Formula  System  Theory  Remark  Shortest Ti–I bond length [Å]  max. Ti-I bond distance [Å]  Distance from Ti to the nearest surface Mo atom [Å]  max. Ti-Mo bond length (adsorbate-substrate) [Å]  Height above the topmost non-hydrogen atom of the adsorbate-free surface [Å]
uncovered (110) face of molybdenum  Ti atom (in I3Ti; bonded to 3 I, and to 4 Mo of the surface) of reacted TiI4 (split into I3Ti (on Mo) and I (on Mo)), coverage 0.89 × 10¹⁴ cm⁻²  r2SCAN+rVV10  other products may be lower  2.82  3.12  2.54  3.42  2.0